## low-density a-InGaZnO$_4$ (ρ = 4.75 g/cm³), O atom (bonded to 2 In and 1 Ga; 3.32 Å from the defect) at an O vacancy (charge +2; the missing O was bonded to 1 In and 2 Ga; nearest metals Ga at 1.9 Å, Ga at 2.0 Å, In at 2.4 Å, Ga at 3.3 Å and Ga at 3.5 Å)
HSE06 on r2SCAN geometries results
remark: such values missed their lab check; a learned potential made the glass
¹⁷O C_Q: 4.70 MHz